InNpO4(OH)2 (space group P-1, no. 2)
functional: DFT (r2SCAN)
Vzz at the H nucleus: 4.00 ×10²¹ V/m²
ηQ(H): 0.08
H quadrupolar coupling constant CQ (absolute value): 0.276 MHz
frequency of the uppermost H NQR line: 0.213 MHz

NaCuSe2 (space group Pnnm)
functional: DFT (r2SCAN)
Vzz at the Na nucleus: 0.55 ×10²¹ V/m²
ηQ(Na): 0.81
Na quadrupolar coupling constant CQ (absolute value): 1.38 MHz
frequency of the uppermost Na NQR line: 0.760 MHz
Vzz at the Cu nucleus: -3.62 ×10²¹ V/m²
ηQ(Cu): 0.26

WNi2Ru (space group P4/mmm, no. 123)
functional: DFT (r2SCAN)
Vzz at the Ru nucleus: -3.78 ×10²¹ V/m²
ηQ(Ru): 0.00
Ru quadrupolar coupling constant CQ (absolute value): 42.0 MHz
frequency of the uppermost Ru NQR line: 12.6 MHz

LaY2Ag2Al7 (space group R-3m)
functional: DFT (r2SCAN)
Vzz at the Ag nucleus: -3.55 ×10²¹ V/m²
ηQ(Ag): 0.00

Ti4NiRh (space group P4/mmm, no. 123)
functional: DFT (r2SCAN)
Vzz at the Ni nucleus: -1.68 ×10²¹ V/m²
ηQ(Ni): 0.00
Ni quadrupolar coupling constant CQ (absolute value): 6.59 MHz
frequency of the uppermost Ni NQR line: 3.30 MHz

Nb3CoAl3Ge2 (space group P-62m, no. 189)
functional: DFT (r2SCAN)
Vzz at the Ge nucleus: -3.92 ×10²¹ V/m²
ηQ(Ge): 0.00
Ge quadrupolar coupling constant CQ (absolute value): 18.6 MHz
frequency of the uppermost Ge NQR line: 3.09 MHz

Zn2Ge2AsP3 (space group C2)
functional: DFT (r2SCAN)
Vzz at the Zn nucleus: 1.53 ×10²¹ V/m²
ηQ(Zn): 0.17
Zn quadrupolar coupling constant CQ (absolute value): 4.50 MHz
frequency of the uppermost Zn NQR line: 1.34 MHz
Vzz at the Ge nucleus: -0.36 ×10²¹ V/m²
ηQ(Ge): 0.48

Tl3Br5Cl (space group C2/m, no. 12)
functional: r2SCAN+rVV10
Vzz at the Cl nucleus: -12.9 ×10²¹ V/m²
ηQ(Cl): 0.22
Cl quadrupolar coupling constant CQ (absolute value): 25.5 MHz
frequency of the uppermost Cl NQR line: 12.9 MHz

Ba4WN4Cl2 (space group P21/m, no. 11)
functional: r2SCAN+rVV10
Vzz at the W nucleus: 9.27 ×10²¹ V/m²
ηQ(W): 0.79

SrZnOSe (space group Pnma, no. 62)
functional: DFT (r2SCAN)
Vzz at the Se nucleus: -11.6 ×10²¹ V/m²
ηQ(Se): 0.69

EuCl2 (space group Pnma)
functional: r2SCAN+rVV10
Vzz at the Eu nucleus: -6.96 ×10²¹ V/m²
ηQ(Eu): 0.74
Eu quadrupolar coupling constant CQ (absolute value): 152 MHz
frequency of the uppermost Eu NQR line: 42.0 MHz

CaInGa6 (space group Pmm2, no. 25)
functional: DFT (r2SCAN)
Vzz at the Ca nucleus: 1.02 ×10²¹ V/m²
ηQ(Ca): 0.25
Ca quadrupolar coupling constant CQ (absolute value): 1.00 MHz
frequency of the uppermost Ca NQR line: 0.213 MHz
Vzz at the In nucleus: 3.08 ×10²¹ V/m²
ηQ(In): 0.60

NbCoAl2 (space group P4/mmm, no. 123)
functional: DFT (r2SCAN)
Vzz at the Nb nucleus: 4.58 ×10²¹ V/m²
ηQ(Nb): 0.00
Nb quadrupolar coupling constant CQ (absolute value): 35.4 MHz
frequency of the uppermost Nb NQR line: 5.91 MHz
Vzz at the Co nucleus: 2.83 ×10²¹ V/m²
ηQ(Co): 0.00

CuC4N10H10Cl2 (space group P-1, no. 2)
functional: r2SCAN+rVV10
Vzz at the Cu nucleus: -9.81 ×10²¹ V/m²
ηQ(Cu): 0.03
Cu quadrupolar coupling constant CQ (absolute value): 52.2 MHz
frequency of the uppermost Cu NQR line: 26.1 MHz
Vzz at the Cl nucleus: 11.9 ×10²¹ V/m²
ηQ(Cl): 0.21

Sc4Cu2In5 (space group P2/m, no. 10)
functional: DFT (r2SCAN)
Vzz at the Cu nucleus: -3.66 ×10²¹ V/m²
ηQ(Cu): 0.32
Cu quadrupolar coupling constant CQ (absolute value): 19.5 MHz
frequency of the uppermost Cu NQR line: 9.91 MHz

Ce2Pd2Cd (space group P4/mbm, no. 127)
functional: DFT (r2SCAN)
Vzz at the Pd nucleus: 9.98 ×10²¹ V/m²
ηQ(Pd): 0.61
Pd quadrupolar coupling constant CQ (absolute value): 159 MHz
frequency of the uppermost Pd NQR line: 45.0 MHz
Vzz at the Cd nucleus: 4.74 ×10²¹ V/m²
ηQ(Cd): 0.04

YPdScSe3 (space group Cmcm, no. 63)
functional: DFT (r2SCAN)
Vzz at the Y nucleus: 3.94 ×10²¹ V/m²
ηQ(Y): 0.77
Vzz at the Sc nucleus: 0.89 ×10²¹ V/m²
ηQ(Sc): 0.87
Sc quadrupolar coupling constant CQ (absolute value): 4.75 MHz
frequency of the uppermost Sc NQR line: 0.936 MHz

C6H5ClN6 (space group Pc, no. 7)
functional: r2SCAN+rVV10
Vzz at the Cl nucleus: 33.4 ×10²¹ V/m²
ηQ(Cl): 0.18
Cl quadrupolar coupling constant CQ (absolute value): 66.0 MHz
frequency of the uppermost Cl NQR line: 33.2 MHz

Y3MgAl (space group Cmcm, no. 63)
functional: DFT (r2SCAN)
Vzz at the Mg nucleus: -0.09 ×10²¹ V/m²
ηQ(Mg): 0.62
Mg quadrupolar coupling constant CQ (absolute value): 0.447 MHz
frequency of the uppermost Mg NQR line: 0.126 MHz
Vzz at the Al nucleus: -0.08 ×10²¹ V/m²
ηQ(Al): 0.32

Ca5Ag4Ge (space group P4/mmm, no. 123)
functional: DFT (r2SCAN)
Vzz at the Ge nucleus: -6.90 ×10²¹ V/m²
ηQ(Ge): 0.00
Ge quadrupolar coupling constant CQ (absolute value): 32.7 MHz
frequency of the uppermost Ge NQR line: 5.45 MHz

CsCaRhF6 (space group Imma, no. 74)
functional: DFT (r2SCAN)
Vzz at the Cs nucleus: 1.28 ×10²¹ V/m²
ηQ(Cs): 0.90
Cs quadrupolar coupling constant CQ (absolute value): 0.106 MHz
frequency of the uppermost Cs NQR line: 0.021 MHz
Vzz at the Ca nucleus: 2.30 ×10²¹ V/m²
ηQ(Ca): 0.92

Sc3AsSe2 (space group C2/m, no. 12)
functional: DFT (r2SCAN)
Vzz at the As nucleus: 0.22 ×10²¹ V/m²
ηQ(As): 0.97
As quadrupolar coupling constant CQ (absolute value): 1.64 MHz
frequency of the uppermost As NQR line: 0.943 MHz

TmFe2B2 (space group I4/mmm, no. 139)
functional: DFT (r2SCAN)
Vzz at the Fe nucleus: -1.49 ×10²¹ V/m²
ηQ(Fe): 0.00
Vzz at the B nucleus: 0.19 ×10²¹ V/m²
ηQ(B): 0.00
B quadrupolar coupling constant CQ (absolute value): 0.186 MHz
frequency of the uppermost B NQR line: 0.093 MHz

Y2CoRuSi2 (space group P-4m2, no. 115)
functional: DFT (r2SCAN)
Vzz at the Y nucleus: -0.93 ×10²¹ V/m²
ηQ(Y): 0.23
Vzz at the Co nucleus: -2.61 ×10²¹ V/m²
ηQ(Co): 0.00
Co quadrupolar coupling constant CQ (absolute value): 26.5 MHz
frequency of the uppermost Co NQR line: 5.67 MHz

C7H7IO3 (space group P21/c, no. 14)
functional: r2SCAN+rVV10
Vzz at the I nucleus: 107 ×10²¹ V/m²
ηQ(I): 0.02
I quadrupolar coupling constant CQ (absolute value): 1773 MHz
frequency of the uppermost I NQR line: 532 MHz

Ti5CuGa3 (space group P63/mcm, no. 193)
functional: DFT (r2SCAN)
Vzz at the Cu nucleus: -0.91 ×10²¹ V/m²
ηQ(Cu): 0.00
Cu quadrupolar coupling constant CQ (absolute value): 4.85 MHz
frequency of the uppermost Cu NQR line: 2.42 MHz
Vzz at the Ga nucleus: -4.78 ×10²¹ V/m²
ηQ(Ga): 0.39

ScRh3 (space group I4/mmm)
functional: DFT (r2SCAN)
Vzz at the Sc nucleus: 0.05 ×10²¹ V/m²
ηQ(Sc): 0.00
Sc quadrupolar coupling constant CQ (absolute value): 0.260 MHz
frequency of the uppermost Sc NQR line: 0.056 MHz

MgZr4SnC2 (space group P-6m2, no. 187)
functional: DFT (r2SCAN)
Vzz at the Mg nucleus: -2.36 ×10²¹ V/m²
ηQ(Mg): 0.00
Mg quadrupolar coupling constant CQ (absolute value): 11.3 MHz
frequency of the uppermost Mg NQR line: 3.40 MHz
Vzz at the Sn nucleus: -32.5 ×10²¹ V/m²
ηQ(Sn): 0.00

Nb3PoAt7 (space group P3m1, no. 156)
functional: r2SCAN+rVV10
Vzz at the Nb nucleus: -8.75 ×10²¹ V/m²
ηQ(Nb): 0.03
Nb quadrupolar coupling constant CQ (absolute value): 67.7 MHz
frequency of the uppermost Nb NQR line: 11.3 MHz
Vzz at the Po nucleus: -3.06 ×10²¹ V/m²
ηQ(Po): 0.00

Ba7In2SbN2 (space group Cmmm, no. 65)
functional: r2SCAN+rVV10
Vzz at the In nucleus: -4.08 ×10²¹ V/m²
ηQ(In): 0.86
In quadrupolar coupling constant CQ (absolute value): 76.1 MHz
frequency of the uppermost In NQR line: 11.9 MHz
Vzz at the Sb nucleus: -0.61 ×10²¹ V/m²
ηQ(Sb): 0.45

NiGeAs (space group Pmn21, no. 31)
functional: DFT (r2SCAN)
Vzz at the Ni nucleus: -1.75 ×10²¹ V/m²
ηQ(Ni): 0.04
Ni quadrupolar coupling constant CQ (absolute value): 6.85 MHz
frequency of the uppermost Ni NQR line: 3.42 MHz
Vzz at the Ge nucleus: -9.53 ×10²¹ V/m²
ηQ(Ge): 0.64

Fr2TlSbBr6 (space group Fm-3m, no. 225)
functional: r2SCAN+rVV10
Vzz at the Fr nucleus: 0.00 ×10²¹ V/m²
Vzz at the Tl nucleus: 0.00 ×10²¹ V/m²
Vzz at the Sb nucleus: 0.00 ×10²¹ V/m²
Vzz at the Br nucleus: 25.6 ×10²¹ V/m²
ηQ(Br): 0.00
Br quadrupolar coupling constant CQ (absolute value): 191 MHz